With DFT (r2SCAN), we obtain for Ga<sub>3</sub>InP<sub>3</sub>Sb [No. 8] a unit-cell parameter a of 7.021 Å, a lattice parameter b of 4.057 Å, a cell length c of 13.51 Å, a calculated density of 4.723 g/cm^3, a mean nearest-neighbor separation of 2.423 Å and an average nearest-neighbor distance around Ga (CN = 4) of 2.477 Å.

Calculations on S substituting for O (3-fold site) in SnSiO4 [Cmmm] (1 in 16) with DFT (r2SCAN) yield a unit-cell parameter a of 6.109 Å, a lattice parameter b of 6.707 Å, a cell length c of 3.161 Å, a mean distance between the dopant and the closest atom of 2.143 Å and an atomic volume change ΔΩ/Ω<sub>0</sub> of 9.541 %.

Calculations on C-site N in C<sub>2</sub>InNb<sub>4</sub>Se [No. 187] (12.5% N substitution) with DFT (r2SCAN) yield a unit-cell parameter a of 3.276 Å, a cell length c of 13.15 Å, an average bond length at the dopant site (6 nearest neighbors) of 2.195 Å and an atomic volume change ΔΩ/Ω<sub>0</sub> of -0.131 %.

With DFT (r2SCAN), we obtain for W-site Ti in delta-NW [No. 187] (1 out of 18) a unit-cell parameter a of 2.856 Å, a cell length c of 2.871 Å, an average bond length at the dopant site (6 nearest neighbors) of 2.169 Å and an atomic volume change ΔΩ/Ω<sub>0</sub> of -0.442 %.

With DFT (r2SCAN), we obtain for Ag<sub>3</sub>BaTe<sub>3</sub> [No. 148] a unit-cell parameter a of 7.990 Å and a cell length c of 24.28 Å.

With DFT (r2SCAN), we obtain for Ge<sub>4</sub>Ta<sub>3</sub>Ti<sub>3</sub> [No. 5] a unit-cell parameter a of 9.564 Å, a lattice parameter b of 9.639 Å and a cell length c of 3.497 Å.

With DFT (r2SCAN), we obtain for In substituting for Cd in BeCdGe2As4 [I-4] (1 in 5) a unit-cell parameter a of 5.680 Å, a cell length c of 11.22 Å, an average bond length at the dopant site (4 nearest neighbors) of 2.612 Å and an atomic volume change ΔΩ/Ω<sub>0</sub> of 0.924 %.

Calculations on Mo<sub>5</sub>V<sub>3</sub> [No. 123] with DFT (r2SCAN) yield a unit-cell parameter a of 3.085 Å and a cell length c of 12.31 Å.